Computed values

1. A15 V$_3$Ga (Pm$\bar{3}$n), biaxial ε$_∥$ = +1.5%, (001) plane: LDA volume 12.9 Å³/atom
2. Ni2PdO4 (Cmmm): r2SCAN-L theoretical band gap 1.26 eV
3. CuAl2PSe2 (I-4m2): PET-OMat-S (machine-learned potential) shear modulus (Hill average) 33.31 GPa, Young's modulus (Hill average) 86.18 GPa, elastic constant C11 125.0 GPa, elastic constant C12 30.94 GPa, elastic constant C13 53.96 GPa, elastic constant C33 98.16 GPa
4. CdMg$_2$S$_2$Se (Cmc2$_1$): r2SCAN lowest optical phonon at the zone centre (negative if imaginary) 53.02 cm⁻¹, mean lattice thermal conductivity at 300 K 7.064 W/(m K), mean lattice thermal conductivity at 300 K with a single isotope of each element 7.249 W/(m K)
5. NiPdZn$_2$As$_2$ (P$\bar{4}$m2): PET-OMat-S (machine-learned potential) energy of formation -0.26 eV/atom
6. In$_2$GaSbAs$_2$ (Imm2): mTASK theoretical smallest direct gap 0.555 eV
7. Ba$_2$Ag$_2$SeTeF$_2$ (P4mm): PBEsol (remark: without LO-TO splitting) top optical phonon 251 cm-1
8. Ca2MgTe2S (Immm): r2SCAN energy of formation -1.74 eV/atom
9. ordered WSe$_{1.5}$Te$_{0.5}$ (P3m1), biaxial ε$_∥$ = +3%, (0001) plane: r2SCAN+rVV10 (remark: without LO-TO splitting) top optical phonon 292 cm-1
10. Li$_2$PbSe$_2$ (P$\bar{3}$m1): PBEsol elastic constant C13 29.53 GPa, elastic constant C33 74.84 GPa, elastic constant C44 29.32 GPa, Poisson's ratio (Hill average) 0.261, longitudinal speed of sound in a polycrystal 3.641 km/s, transverse speed of sound in a polycrystal 2.070 km/s
11. Mo6N (P-31m): r2SCAN energy of formation 0.07 eV/atom
12. BaSrMgB$_2$S$_6$ (Cm), biaxial ε$_∥$ = -2%, (100) plane: r2SCAN volume 21.4 Å³/atom
13. Ca2Cu2NAs (P-6m2): HSE06 lowest optical phonon at the zone centre (negative if imaginary) -164.5 cm⁻¹
14. Sc2PdAg (P4/mmm): r2SCAN theoretical band gap 0.00 eV
15. AlWN$_3$ (Ama2): r2SCAN (remark: without LO-TO splitting) top optical phonon 1180 cm-1
16. Ba4N2HCl (R-3m), on the lattice of Sr4N2HCl: PBE0 theoretical band gap 2.08 eV